Calculated properties

crystal; case; theory; remark; oxygen-17 quadrupolar coupling C_Q [MHz]
a-InGaZnO₄ model prepared by cooling at 3 K/ps; "O atom (bonded to 2 In and 1 Zn; 3.63 Å from the defect) at an O vacancy (charge +2; the missing O was bonded to 1 Ga and 2 Zn; nearest metals Ga at 2.0 Å, Zn at 2.1 Å, Zn at 2.7 Å, Ga at 3.1 Å and Ga at 3.1 Å)"; HSE06 on r2SCAN geometries; "such values missed their lab check; a learned potential made the glass; the structure isn't a minimum in HSE06; includes a lasting rearrangement of the glass"; 4.99